{"formula": "Hf1 O2", "sg": "Pca21, No. 29", "case": "nearest-neighbor V(O)–Ti(Hf) pair, charge -1, spin 1/2, on the O site with 4 Hf at a mean 2.18 Å, about C1 symmetry, nucleus: O with 1 Ti at 2.09 Å and 3 Hf at 2.15 to 2.27 Å, 2.09 Å from the atom with the most spin", "xc": "r2SCAN on HSE06 geometries", "remark": "the electron may be partly the host's own; the sign means little, as η is near 1", "quadrupole coupling eQVzz/h of ¹⁷O [MHz]": 1.02}
{"formula": "monoclinic ZrO2", "sg": "P21/c", "case": "Ni on Zr's site, charge +1, spin 1/2, about C1 symmetry, nucleus: O with 3 Zr at 2.05 to 2.19 Å, 2.83 Å from the atom with the most spin", "xc": "r2SCAN on HSE06 geometries", "remark": "a lower, rearranged state exists", "quadrupole coupling eQVzz/h of ¹⁷O [MHz]": 0.91, "net spin on the atom (in its Voronoi cell) [electrons]": 0.038}